When the (101) surface of rutile GeO2 (space group P42/mnm) (7.3 Å film) is calculated with r2SCAN, the mean nearest-neighbour (NN) spacing is 1.786 Å, the height difference between the highest and lowest nuclei in the film is 6.660 Å and the smallest interatomic separation is 1.745 Å.
When the (100) face of MoGeSi (space group I4mm, tetragonal) (slab thickness = 4.9 Å) is calculated with PBE, the mean nearest-neighbour (NN) spacing is 2.502 Å, the height difference between the highest and lowest nuclei in the film is 3.652 Å and the smallest interatomic separation is 2.362 Å.